First-principles data

DFT (PBEsol) predicts that Hf2VC2 (R-3m) has a product of resistivity and electron mean free path in the ab plane of 11.31 10⁻¹⁶ Ω m², a c-axis resistivity scaling figure of merit (ρ0λ) of 15.16 10⁻¹⁶ Ω m², a Hill-averaged Poisson ratio of 0.345, a vL (polycrystal) of 4.780 km/s, a shear sound speed (polycrystalline) of 2.323 km/s and a Debye temperature from elastic constants of 331.2 K.

GAM predicts that the yttrium palladium telluride Y2PdTe (R-3m, #166) has a product of resistivity and electron mean free path in the ab plane of 24.93 10⁻¹⁶ Ω m² and a c-axis resistivity scaling figure of merit (ρ0λ) of 20.21 10⁻¹⁶ Ω m².

r2SCAN meta-GGA predicts that intermetallic BaCa (R-3m, #166) has a product of resistivity and electron mean free path in the ab plane of 27.17 10⁻¹⁶ Ω m² and a c-axis resistivity scaling figure of merit (ρ0λ) of 41.95 10⁻¹⁶ Ω m².

r2SCAN meta-GGA gives intermetallic PtPdZn (I4mm, #107) a product of resistivity and electron mean free path in the ab plane of 8.293 10⁻¹⁶ Ω m² and a c-axis resistivity scaling figure of merit (ρ0λ) of 11.10 10⁻¹⁶ Ω m².